First-principles data

w-indium nitride, mercury-for-indium substitution (HgIn), 1-in-18 replacement by SevenNet-l3i5 (machine-learned potential) => substitution energy 2.70 eV
ordered Cd0.5Hg0.5Te (R3m, no. 160), lithium-for-mercury substitution (LiHg), 1-in-7 replacement by DFT (LDA) (remark: doubtful) => substitution energy -0.87 eV